| crystal | system | functional | remark | result |
|---|---|---|---|---|
| interstitial H near the interface of SiO2 on Si(001) under 1.5% biaxial tension | 1.2 Å into the amorphous SiO2 from interface 1, bonded to 1 Si at charge +1, bonded to 1 H at charge -1 | TASK | one site in one model; includes a wider rearrangement of the stack; its rebonding leaves an atom further out short of a bond; the defect moves or rebonds away from this site; not converged with the cell's size; its depth differs with its charge; the same calculation in HSE06 missed its lab check | Et − Ev (+1/-1), Si 0.45 eV |
| an O vacancy with added H near the interface of Si4O5N2 on Si(001) | 4.7 Å into the amorphous Si4O5N2 from interface 1 | r2SCAN | one site in one model; the same calculation in HSE06 missed its lab check | Et − Ev (+1/0), Si 0.13 eV |